monoclinic Hf<sub>4</sub>PtZn [C2/m], at the lattice parameters of Hf<sub>4</sub>PtCd | DFT (PBE) | calculated band gap 0.00 eV
trigonal MgZn<sub>5</sub>O<sub>6</sub> [P31m], ε<sub>biax</sub> = -0.75% in the (0001) plane | HSE06@PBE | calculated band gap 2.86 eV
hexagonal SrHfO<sub>3</sub> [P6<sub>3</sub>/mmc] | RPBE | calculated band gap 3.79 eV; vs measured: SrHfO3 (cubic perovskite, Pm-3m): band gap 6.1 eV
MoCoSi [Amm2], +1% uniaxial strain along [001] | DFT (PBEsol) | calculated band gap 0.00 eV
trigonal Se [P3<sub>1</sub>21], ε<sub>biax</sub> = +2.4% in the (0001) plane | HSE06@PBE | calculated band gap 1.25 eV; vs measured: unstrained Se (P3121): band gap 1.8 eV (298 K)
hexagonal ordered ScIn<sub>0.5</sub>Ga<sub>0.5</sub>O<sub>3</sub> [P-6m2] | HSE06 hybrid DFT | calculated band gap 3.76 eV
rhombohedral Al<sub>2</sub>O<sub>3</sub> [R3m] | DFT-LDA | calculated band gap 4.40 eV; vs measured: Al2O3 (α, R-3c): band gap 8.8 eV (direct)
rhombohedral CdSnS<sub>3</sub> [R3m] | PBE+D3(BJ) | calculated band gap 0.00 eV
rock salt PbSe, P = 2 GPa | r2SCAN meta-GGA | calculated band gap 0.55 eV; vs measured: PbSe (rocksalt, Fm-3m) at ambient pressure: band gap 0.26 eV (direct)
monoclinic Pt<sub>3</sub>PdGeSi<sub>3</sub> [Pm], ε<sub>biax</sub> = -0.5% in the (100) plane | DFT (PBE) | calculated band gap 0.00 eV
trigonal ordered Hf<sub>0.5</sub>Zr<sub>1.5</sub>NbN<sub>3</sub> [P3m1], +1% biaxial strain in (0001), no Poisson relaxation | DFT (PBEsol) | calculated band gap 0.00 eV
Ga7N4As3 [R3m] | r2SCAN meta-GGA | calculated band gap 0.00 eV